Within DFT-r2SCAN, a dilute Te solute in Cu7Ag (Fm-3m) (remark: it replaces Cu; with a chemical potential of 0.0 eV for the replaced atom) is found to have a ΔH_sol (elemental solute reference) of 0.72 eV.
Within r2SCAN+rVV10, Y2SnAt2 (#166) is found to have a calculated Eg (monolayer) of 0.24 eV, a calculated monolayer direct band gap of 0.75 eV and a calculated Eg (monolayer, with SOC) of 0.00 eV.
Ce3S4 (I-43d) was studied in DFT-r2SCAN, where its volume equals 23 Å^3/atom.
A silicon atom occupying a vanadium lattice site (Si_{V}) in Sr2VN3 (#15) was studied in r2SCAN with HSE06 band edges (remark: further charges may be stable), where its (0/-) defect level above the top of the valence band equals 0.66 eV and its (0/-) defect level below the bottom of the conduction band equals 1.88 eV.
a (10-11)-oriented NaTmS2 surface (#166) (top layer half a plane of Na, then S, from the bulk band edges) was studied in DFT-r2SCAN (remark: 4f levels left out), where its electron affinity equals 2.6 eV.
Within r2SCAN with HSE06 band edges, an interstitial hydrogen atom (H_{i}) in Cu2TiSe3 (#12) (under the most favorable growth conditions for the defect) is found to have a formation energy (EF = Eg/2) of 1.58 eV.
Within r2SCAN+rVV10, a (001)-oriented (H3O)2ZrF6 surface (#15) (top layer H, then F (out of HF), half a plane of O, H (out of HF) and H, from the bulk band edges) is found to have an electron affinity of 2.6 eV.
Within DFT-r2SCAN, orthorhombic perovskite YbCrO3 is found to have a magnetic moment of 0.0 μ_B/atom.
Cd on Sn's site in CdSnF6 (R-3) was studied in DFT-HSE06, where its (-/2-) defect level above the top of the valence band equals 3.10 eV and its (-/2-) defect level below the bottom of the conduction band equals 3.15 eV.
Within DFT-r2SCAN, a (120)-oriented Ag2MgGeS4 surface (#31) (top layer AgS, then Mg, S and S, from the bulk band edges) is found to have an electron affinity of 4.2 eV.
Within r2SCAN+rVV10 on a learned potential's paths, S migration by the vacancy mechanism in Bi2S3 (C2/m) (charge: -2, path: the easiest) is found to have a migration barrier Em of 0.93 eV.
Ca on Si's site in α-Si3N4 (P31c) (site 6c at 0.08 0.51 0) was studied in DFT-HSE06, where its (-/2-) defect level above the top of the valence band equals 2.75 eV and its (-/2-) defect level below the bottom of the conduction band equals 3.38 eV.